Simulation summary

The (001) surface of Au6AgIn3 (P21/m) (10.1 Å film) was studied in DFT (r2SCAN), where its surface energy equals 0.7 J/m2.
PtSbAs (No. 14) was studied in TM, where its density of states within about 0.4 eV of the Fermi level equals 0.212 states/eV per atom.
Within PET-OMat-S (machine-learned potential), Hf_Zr (14-fold site) in Zr₃Sb₄ (No. 139) (site fraction 1/15) is found to have a substitution energy of 0.5 eV.
Within DFT (PBEsol), W_Ta in TaPtZn₂ (No. 99) (site fraction 1/8) is found to have a substitution energy of 0.6 eV.
Within optB88-vdW, V_Pd⁰ (site 3 of 3) in Sr₄PtPd₅P₆ (No. 71) (32-atom simulation cell) is found to have a density of states within about 0.4 eV of the Fermi level of 0.359 states/eV per atom.
The (11-20) surface of CdInSbS (R3m) (4.4 Å film) was studied in MACE-MPA-0+D3(BJ) (machine-learned potential), where its surface energy equals 0.4 J/m2.
Within PBEsol+SOC, UPt (112̄0) (No. 166) (thickness t = 4.3 Å) is found to have a net magnetic moment of 1.0 μB/atom.
SrY₄In₅ (110) (No. 123) (thickness t = 10.6 Å) was studied in HISS, where its density of states within about 0.2 eV of the Fermi level equals 0.485 states/eV per atom.
Ta2C (P-31m) was studied in SG4, where its density of states within about 0.2 eV of the Fermi level equals 0.357 states/eV per atom.
Within r²SCAN+rVV10, Ti₆CoGa₂ (No. 189) is found to have a density of states within about 0.4 eV of the Fermi level of 1.091 states/eV per atom.
P_S (2-fold site) in Au₅BiS₄ (No. 2) (site fraction 1/12) was studied in hybrid DFT (HSE06), where its calculated widest gap near the Fermi level equals 0.595 eV and its calculated gap between filled and empty levels equals 0.000 eV.
Cu substituting for Mg in Mg2InSbN4 (Pmn21) (1 in 8) was studied in DFT (r2SCAN), where its net spin moment of the cell equals 1 μB and its largest spin moment on one atom equals 0.561 μB.
Within DFT (PBEsol), Hᵢ⁰ in Ga₂MnWO₈ (No. 65) (vs. pure elements, 24 atoms/cell) (remark: doubtful) is found to have a formation energy of -0.9 eV.
La substituting for Y (next to 10 Ga and 3 Ni) in Y2RuNiGa4 (Amm2) (1 in 8) was studied in hybrid DFT (HSE06), where its density of states within about 0.4 eV of the Fermi level equals 0.468 states/eV per atom.
Within DFT-LDA, V_Mo⁰ (next to 1 S, 2 Se and 3 Te) in a sheet of Mo₂SSeTe₂ (36-atom simulation cell) (remark: doubtful: the moment doesn't fit the electron count, so bands are partly filled on this k-mesh) is found to have a net spin moment of the cell of 1.014 μB and a largest spin moment on one atom of 0.186 μB.
EuCu₂Ge₂ (No. 69) was studied in DFT (PBEsol), where its volume equals 17 Å³/atom.